1. an isolated pair of neutral Rh and Ba atoms, lowest electronic state found, head-on collision, by centre-of-mass energy: scalar-relativistic PBE0 (remark: not checked against measurements) distance of closest approach r0 at E = 1000 eV 0.720 angstrom, distance of closest approach r0 at E = 3000 eV 0.521 angstrom
2. clean (0001) surface of cobalt, surface Co atom (bonded to 9 Co, and to Cl of the adsorbate; 0.1 Å above the adsorbate-free surface's top heavy atom; one of 3 alike) beside reacted SiMe3Cl (split into C2H6Si (on Co), CH3 (on Co) and Cl (on Co)), adsorbed at a surface density of 1.19 × 10¹⁴ per cm²: r2SCAN ΔSCF on r2SCAN+rVV10 geometries (remark: its lab check passed, but had no case like this; its calibration, in a metal, may not carry over; other products may be lower; about the mean of a spin-split line) Co 2p3/2 core-electron binding energy (CEBE) from EF on a scale anchored to one measured line 778.31 eV
3. (111) face of palladium with one gallium atom incorporated substitutionally in its first atomic layer: RPBE on rescaled rev-vdW-DF2 geometries (remark: the same calculation in rev-vdW-DF2 missed its lab check on pure metals) E_form(Ga_Pd) with respect to GaH3(g) − 3/2 H2(g) and solid Pd -3.26 eV, energy change on moving the impurity to this site from an equivalent site 4.5 Å below the surface -0.04 eV
4. gaseous MgH(tBu)⁺, doublet, cation of: (tert-butyl)hydridomagnesium: ωB97X-D3(BJ) charge on the Mg atom from Hirshfeld population analysis (HPA) 0.69 e, partial charge (Hirshfeld) of the lone H on central Mg -0.17 e, q_Hirshfeld(tBu) 0.49 e, Hirshfeld spin density on Mg 0.10, spin population (Hirshfeld) of the terminal hydrogen attached to the central magnesium 0.02, Hirshfeld spin population on the tert-butyl ligand 0.88
5. wurtzite BeO in P63mc, No. 186, H substituting for O, net charge -1, off-centre H in the optimised geometry, akin to an interstitial with an adjacent vacancy: HSE06 distance r(H–Be) to the 2 nearest Be atoms adjacent to H or to its site before relaxation 1.37 angstrom, H–Be stretching force constant for the 2 nearest Be atoms among the neighbors of H and of its initial site 7.7 eV/Å², interatomic distance from H to its 3rd nearest Be among the neighbours of H and of its original site 1.59 angstrom, H–Be stretching force constant for the 3rd nearest Be among the neighbors of H and of its initial site -0.2 eV/Å², distance r(H–O) to the 2 nearest O atoms adjacent to H or to its site before relaxation 2.01 angstrom, H–O stretching force constant for the 2 nearest O atoms among the neighbors of H and of its initial site 4.6 eV/Å²
6. isolated neutral Hf–Pt diatomic system, collision: head-on, energy: CM frame, electronic state: lowest found: scalar-relativistic Hartree-Fock (remark: not checked against measurements) distance of closest approach r0 at E = 300 eV 0.989 angstrom, distance of closest approach r0 at E = 1000 eV 0.763 angstrom, distance of closest approach r0 at E = 3000 eV 0.580 angstrom
7. pristine (001) facet of C54-type TiSi2, Cl atom (bonded to 2 Ti of the surface) of reacted HCl (split into Cl (on Ti) and H (on Si and Ti)), adsorbed at a surface density of 0.64 × 10¹⁴ per cm²: RPBE ΔSCF on r2SCAN+rVV10 geometries (remark: not checked against measurements; the thin slab distorts; the surface is metastable, as it has a lower form; includes a rearrangement of the slab; other products may be lower) Cl 2p3/2 binding energy plus the adsorbate-free surface's work function minus the 2p3/2 binding energy of Cl bonded to H in gaseous HCl -4.97 eV
8. Sc3Rh5B2 in P4/mbm, r2SCAN structure: r2SCAN with spin–orbit coupling + Boltzmann transport with a constant mean free path (remark: not checked against measurements) three-axis average of the transverse orbital MR at a field-mean free path product of 100 T nm 3.8 %, three-axis average of the transverse orbital MR at a field-mean free path product of 1000 T nm 87 %, longitudinal orbital MR (three-axis average, field × mean free path = 100 T nm) 1.6 %, longitudinal orbital MR (three-axis average, field × mean free path = 1000 T nm) 27 %
9. gaseous Si(OtBu), name: (tert-butoxo)silicon: binary-encounter-Bethe (BEB) theory on Hartree-Fock orbitals with an ωB97M-V threshold (remark: not checked against measurements) total ionization cross section at an incident electron energy of 50 eV 14.6 Å², total ionization cross section at an incident electron energy of 70 eV 15.4 Å², total ionization cross section at an incident electron energy of 100 eV 14.8 Å², total ionization cross section at an incident electron energy of 200 eV 11.7 Å², total ionization cross section at an incident electron energy of 500 eV 6.81 Å², total ionization cross section at an incident electron energy of 1000 eV 4.12 Å²
10. dissociative electron attachment to gas-phase TaCl5 yielding Cl⁻ and TaCl4: B2GP-PLYP-D3(BJ)//ωB97X-D3(BJ) (remark: not checked against measurements) thermochemical threshold at 0 K 0.22 eV
11. hydroxylated α-cristobalite SiO2(101) with 4.9 single silanols per nm², reaction O-H* + ZrCl4 → O-ZrCl3* + HCl (first ligand exchange), 1.63 nm² surface cell: ωB97M-V//r2SCAN+rVV10 (remark: not checked against measurements) E_ads before reaction (negative = bound) -1.24 eV, reaction energy ΔE, separated reactants → separated products -0.59 eV, reaction energy at the most stable site found, from separated reactants to separated products -0.74 eV, reaction energy to the adsorbed product state, referenced to the separated reactants, before desorption -0.70 eV, ΔE_des of the gaseous product 0.11 eV
12. a-Si2N2O with mixed termination (1.7 NH2 + 3.4 OH + 3.4 NH per nm²), (tert-butyl)phosphine adsorbed, 1.18 nm² supercell: r2SCAN+rVV10 (remark: one patch of a glass that a learned potential made; the slab has a lower form) nearest-neighbor distance from the molecule's P to surface H 2.73 angstrom, net molecular charge in the adsorbed state (Bader partitioning) 0.03 e
13. beta-Ga2O3 in C2/m, No. 12, Cr substituting for Ga, charge +1, spin 1, on the Ga site with 6 O at a mean 2.00 Å, about Cs symmetry, nucleus: Ga with 6 O at 1.93 to 2.10 Å, 3.06 Å from the atom with the most spin, mean of 2 alike: DD-PBE0 on HSE06 geometries (remark: the isotropic part lacks core polarization) A_iso(⁶⁹Ga) 32.0 MHz, axial hyperfine coupling constant b of ⁶⁹Ga (with A∥ = a + 2b) 1.42 MHz
14. gas-phase dissociative electron attachment e⁻ + Sn(O)Me2 → SnMe2⁻ + O: r2SCAN-D4//ωB97X-D3(BJ) (remark: not checked against measurements) thermochemical threshold at 0 K 2.91 eV
15. RuAl in Pm-3m, No. 221, uniaxial tension along [100] superimposed on a constant hydrostatic tensile stress of 2 GPa, other stress components relaxed, stress and strain relative to the hydrostatic state: r²SCAN tensile stress (true) at 1% extension 2.30 GPa, tensile stress (true) at 2.5% extension 5.54 GPa, tensile stress (true) at 5% extension 10.5 GPa, tensile stress (true) at 7.5% extension 14.9 GPa, tensile stress (true) at 10% extension 18.7 GPa, tensile stress (true) at 12.5% extension 22.1 GPa
16. ZnInGaO4 in R3m, No. 160, Ta substituting for Ga, ordered structure, charge state +2, phonon-carrier scattering neglected, defect concentration 1×10²⁰ cm⁻³, directionally averaged: r2SCAN + T-matrix and Boltzmann transport (remark: this method missed its lab check on dopants that give free carriers; the defect's scattering is probably a little low; the real, disordered material conducts heat much less well; probably a little high, from the phonon mesh) reduction in lattice thermal conductivity at room temperature 19 %, additional thermal resistivity at room temperature 9.8 m K/kW
17. Ti_Zr in free-standing monolayer 1T-ZrS2: HSE06 (remark: not checked against measurements) formation energy when neutral (from hcp Ti and hcp Zr) 1.06 eV
18. isolated neutral P–Pt diatomic system, collision: head-on, energy: CM frame, electronic state: lowest found: scalar-relativistic CCSD(T) (remark: not checked against measurements; lacks spin-orbit coupling, which matters here) distance of closest approach r0 at E = 1 eV 1.627 angstrom, distance of closest approach r0 at E = 3 eV 1.573 angstrom, distance of closest approach r0 at E = 10 eV 1.452 angstrom, distance of closest approach r0 at E = 30 eV 1.278 angstrom, distance of closest approach r0 at E = 100 eV 1.045 angstrom
19. elementary step cyclo-C6* → open-chain C6* over Si-terminated CoSi2(111), chain-C6: a chain of bare carbon atoms, ring-C6: a ring of bare carbon atoms: r2SCAN+rVV10//rev-vdW-DF2 (remark: the same calculation in rev-vdW-DF2 missed its lab check) activation energy from the adsorbed reactant 0.51 eV
20. oxidative addition CuCl(g) + SiH2Cl2(g) → Cu(SiH2Cl)Cl2(g): ωB97M-V on a saddle from the learned potential OrbMol-v2 (remark: not checked against measurements; DFT didn't confirm this saddle) electronic energy of the singlet transition state relative to the separated reactants 10.5 kJ/mol
21. trigonal LiNbO3, Mo substituting for Nb: r2SCAN with HSE06 band edges (remark: a charge may not be stable) ZPL for capture of a valence-band hole (initial charge state 0) 3.73 eV, dFC (hole capture, initial charge state 0) 1.00 eV, mean phonon energy ħω for hole capture at q = 0 80 meV, lower bound on the HR factor for hole capture at charge 0 12.4, classical barrier ΔEb for non-radiative hole capture in the 0 charge state 1.87 eV, full width at half maximum of the emission band at room temperature for hole capture at charge 0 0.70 eV
22. reaction Ti(CH3CH(CH3)O)* → Ti(CH3C(CH3)O)* + H* on Al-terminated γ-TiAl(110): harmonic transition-state theory on RPBE//rev-vdW-DF2 (remark: may include the slab's own magnetism; the barrier may be too low, as DFT didn't follow the whole path) log10 of the reverse rate constant in s⁻¹ at 300 °C, per site at unit coverages 8.6
23. α-GaN, Ni interstitial defect, orientation-averaged, defect charge +2, spin moment 2 μB, neglecting scattering by free electrons and holes: r2SCAN + T-matrix and Boltzmann transport (remark: this method missed its lab check on dopants that give free carriers; the defect's scattering is probably a little low; leaves out scattering by the defect's spin or reorientation) lattice contribution to the thermal conductivity at room temperature with 1 × 10¹⁷ defects per cm³ 240 W/(m K), phonon thermal conductivity at room temperature and a defect density of 1 × 10¹⁸ cm⁻³ 236 W/(m K), phononic thermal conductivity at room temperature with 1 × 10¹⁹ defects per cubic centimetre 205 W/(m K), κL at room temperature with 1 × 10²⁰ defects/cm³ 119 W/(m K), 300 K lattice thermal conductivity at a defect density of 1E21 cm-3 48.5 W/(m K)
24. LuPd2Si2 in I4/mmm, No. 139, (110)-oriented single crystal, current in the (110) plane at 90° to [1-11], completely diffuse boundary scattering at the surfaces: r2SCAN + a Boltzmann size-effect model (remark: not checked against measurements; its bulk resistivity comes from a calculation that missed its lab check) 295 K resistivity of a square nanowire, 5 nm × 5 nm cross-section 45.3 μΩ cm, 295 K resistivity of a square nanowire, 10 nm × 10 nm cross-section 31.9 μΩ cm, 295 K resistivity of a square nanowire, 20 nm × 20 nm cross-section 25.2 μΩ cm
25. amorphous ternary oxide containing gallium and zinc in a mole ratio of 1 to 1, O atom (of a hydroxyl; neighbours Zn at 2.05 Å (which has 4 O), Zn at 2.05 Å (4 O), Ga at 2.19 Å (5 O); H at 0.977 Å; 0.98 Å from the defect) at interstitial H (charge +1; as a hydroxyl; nearest metals Zn at 2.4 Å, Zn at 2.4 Å, Zn at 2.5 Å, Ga at 2.6 Å and Ga at 2.7 Å): r²SCAN (remark: not checked against measurements; a learned potential made the glass; includes a lasting rearrangement of the glass; without the cell's charged background, about 0.2 eV higher per unit of positive charge; with the core hole its sign may differ) initial-state chemical shift of the O 1s binding energy from its mean in the defect-free film 0.53 eV, initial-state ΔBE(O 1s) vs. the same atom without the defect 0.66 eV
26. SiF3 adsorbate on the Ni/Si-terminated NiSi(111) facet: rev-vdW-DF2 shortest Si_ads–Si_surf distance 2.34 angstrom, longest F-Si bond length in the adsorbate 1.60 angstrom
27. Al3Sc in Pm-3m, No. 221, Mo substituting for Al: PBEsol + defect scattering theory (remark: not checked against measurements) residual resistivity per atomic percent in the dilute limit 29.2 μΩ cm per at.%
28. HfF4(100) with one added HfF4 unit, reaction Hf(CH3)* + F* + Al(CH3)3(g) → Hf(CH3)2* + AlF(CH3)2(g) at the added Hf atom (originally bonded to 6 F), 1.52 nm² cell: ωB97M-V//r2SCAN+rVV10 (remark: not checked against measurements) reaction energy of the ligand's uptake 0.25 eV
29. the reaction Ti(NH2)(HI)I3* → Ti(NH2)I3* + HI* on N/Ti-terminated TiN(100): harmonic transition-state theory on r2SCAN+rVV10//rev-vdW-DF2 (remark: the same calculation in rev-vdW-DF2 missed its lab check on barriers; the path may rise further; only an estimate, as no saddle converged) log10 of the reverse rate constant in s⁻¹ at 300 °C, per site at unit coverages 1.5
30. dissociation of [Hf(OH)3(H2O)4]⁺ into [Hf(OH)4(H2O)2], H2O and H⁺ in water: PBE0-D3(BJ)/SMD//B3LYP-D4 with no outer waters and a literature proton hydration energy (remark: the same calculation in ωB97M-V/SMD missed its lab check; the method's mean absolute error on like measurements is 4.1 log units) ionisation constant pKa at 25 °C 1.3
31. perovskite-type SrTiO3, film orientation: (001), biaxial strain: -0.5%, space group: I4cm, axes: pseudocubic with a ≤ b, single domain, fixed strain, 0 K: r2SCAN+rVV10 with PBEsol's Born charges and ε∞ (remark: this method missed its lab check; functionals disagree on whether it's polar; seems to include a switch that may be irreversible; the cell is polar, so this may be a frozen ferroelectric's response; r2SCAN+rVV10 missed a lab check of how strain shifts anatase's soft mode; omits the quantum motion that keeps real SrTiO3 non-polar) induced polarization along the film normal at E = 1 MV/cm (softer bias polarity) 35.16 μC/cm2, volumetric energy storage density (ESD) at 1 MV/cm across the film thickness in the softer bias polarity 3.76 J/cm³
32. gaseous SnClI⁻, doublet, anion of: chloroiodotin: ωB97X-D3(BJ) distance between Sn and Cl 2.475 angstrom, distance between Sn and I 2.809 angstrom, angle between the Sn–Cl and Sn–I bonds 97 °